Calculated properties

Formula  Case  Theory  Remark  Result
Br in place of one Mo atom 4.1 Å below the Si-terminated Mo3Si(110) surface  -  rev-vdW-DF2  -  h_Br above the clean-surface top atomic plane -4.17 angstrom; off-center displacement of Br 0.60 angstrom; r(Br–nearest Mo) 2.46 angstrom; r(Br–nearest Si) 2.61 angstrom; AIM atomic charge q_Br -0.61 e; maximum atomic displacement d<sub>max</sub> in the host 0.41 angstrom
Br in place of one Zr atom 4.3 Å below the Si-terminated ZrSi2(021) surface  axes c < a < b, Br relaxes off the site  rev-vdW-DF2  metastable, as a structure with a displaced host atom lies lower  h_Br above the clean-surface top atomic plane -4.61 angstrom; off-center displacement of Br 1.01 angstrom; r(Br–nearest Si) 2.55 angstrom; AIM atomic charge q_Br -0.63 e; maximum atomic displacement d<sub>max</sub> in the host 0.64 angstrom